DFT results

formula & symmetry & functional & result \\
\hline
TlNb$_8$ & Fmmm & r²SCAN & density of states within about 0.2 eV of the Fermi level 0.916 states/eV per atom \\
Ca2GeO4 & Ama2 & LDA & hole mass (harmonic mean over directions) 1.130 m_e \\